Computed values

r2SCAN gives Au6InSb (Pmm2) (-1.5% uniaxial strain along [100]) a mean atomic volume of 18.9 Å³ per atom.